First-principles data

With r2SCAN, we obtain for monoclinic KAlSeS (C2) an E_form of -1.4 eV/atom.

With PBEsol, we obtain for tetragonal Ba₂MnZn₂As₂O₂ (I4/mmm) an E_form of -1.3 eV/atom.

Calculations on cubic Rh₃Al (Pm-3m) with vdW-DF2 yield an E_form of -0.5 eV/atom.

With PBEsol, we obtain for triclinic ordered Mo₀.₇₅W₀.₂₅O₃ (P1) an E_form of -2.0 eV/atom.

With HSE06, we obtain for tetragonal Ge₃S₂Se (P4/mmm) (remark: doubtful: it includes the strain energy of another functional's geometry) an E_form of -0.1 eV/atom.

Calculations on tetragonal Cu₂ZnBr₄ (P-42m) with r2SCAN yield an E_form of -0.7 eV/atom.

Calculations on trigonal HfNb₂Se₆ (P-31m) with vdW-DF-cx yield an E_form of -1.0 eV/atom.

With r2SCAN, we obtain for cubic Li₆PO₅F (F-43m) an E_form of -2.4 eV/atom.

With rev-vdW-DF2, we obtain for orthorhombic GePtS₂Se₂ (Imm2) an E_form of -0.4 eV/atom.

With HSE06, we obtain for cubic ZrFeRhGa (F-43m) an E_form of -0.5 eV/atom.

Calculations on tetragonal Ti₄WZn₃ (P4/mmm) with TPSS (remark: doubtful: it includes the strain energy of another functional's geometry) yield an E_form of -0.2 eV/atom.

With rev-vdW-DF2, we obtain for In4Al2As3Sb3 (P3m1) an E_form of -0.2 eV/atom.

With SevenNet-0 (machine-learned potential), we obtain for tetragonal Sr₂ScTaO₆ (P4/mmm) an E_form of -3.2 eV/atom.

With r2SCAN, we obtain for AgAlSe2 (P-4m2) an E_form of -0.7 eV/atom.

Calculations on orthorhombic V₃Rh₅ (Amm2) with HSE06 yield an E_form of -0.5 eV/atom.

Calculations on GeSi8C (R3m) with LDA (remark: doubtful: it includes the strain energy of another functional's geometry) yield an E_form of 0.2 eV/atom.

Calculations on trigonal Zr₂O (P-3m1) with RPA@r2SCAN yield an E_form of -1.9 eV/atom.

Calculations on Nb2TaMo (Fm-3m) with SevenNet-0 (machine-learned potential) yield an E_form of -0.1 eV/atom.

Calculations on hexagonal V₅MoN₆ (P-62m) with optB88-vdW (remark: doubtful: it includes the strain energy of another functional's geometry) yield an E_form of -1.3 eV/atom.

With PBEsol, we obtain for A15 Ta₃Sn an E_form of -0.1 eV/atom.

With PBEsol, we obtain for rhombohedral In₂Ga₂N₃Sb (R3m) an E_form of 0.1 eV/atom.

With r2SCAN+rVV10, we obtain for trigonal In₄Ga₂P₃As₃ (P3m1) (remark: doubtful: it includes the strain energy of another functional's geometry) an E_form of -0.4 eV/atom.

With MACE-MPA-0 (machine-learned potential), we obtain for trigonal Rb₂NaTa₃O₉ (P-3m1) an E_form of -2.7 eV/atom.

Calculations on tetragonal Ca₂Ag₂SeTeF₂ (P4mm) with r2SCAN+rVV10 yield an E_form of -2.2 eV/atom.

Calculations on Zr2InMg (P4/mmm) with LDA yield an E_form of -0.2 eV/atom.

With PBEsol, we obtain for Ca2Li3Ga (Cm) an E_form of -0.1 eV/atom.

Calculations on hexagonal WRuSi₂ (P-6m2) with r2SCAN yield an E_form of -0.2 eV/atom.

With LDA, we obtain for Sb2OSe2 (C2/m) an E_form of -0.6 eV/atom.

With r2SCAN+SOC, we obtain for monoclinic Ta₄Ge₃P (C2) an E_form of -0.3 eV/atom.

With PBEsol, we obtain for monoclinic ordered In₀.₇₅Ga₀.₂₅As₀.₂₅Sb₀.₇₅ (Pm) an E_form of -0.1 eV/atom.

Calculations on monoclinic VWCN (Pm) with r2SCAN yield an E_form of -0.7 eV/atom.

With r2SCAN+rVV10, we obtain for CsNbTeO6 (P312) an E_form of -2.0 eV/atom.